Crystal  Space group  Functional  net spin moment [μB/atom]
Nb3AlC  Cmcm  DFT-r2SCAN  0.00
lithium tetramolybdate (Li2Mo4O13)  P-1  r²SCAN+U  0.00
Rb2SiI6  Fm-3m  r²SCAN+rVV10  0.00
NiGeP  P2_1/c  DFT-r2SCAN  0.00
Pb3Zn3V2TeO14  P321  DFT-r2SCAN  0.00
delta-YH2  Fm-3m  DFT-r2SCAN  0.00
Li3V5O10  P-1  r²SCAN+U  0.00
barium metatantalate (BaTa2O6)  P-31m  HSEsol  0.00
ZrV2O6  Cm  r²SCAN+U  0.00
Ba2V3O9  P2_1  DFT-r2SCAN  0.00
Ca2Ru3B5  C2  DFT-r2SCAN  0.00
hexagonal GST124  R-3m  r²SCAN+rVV10  0.00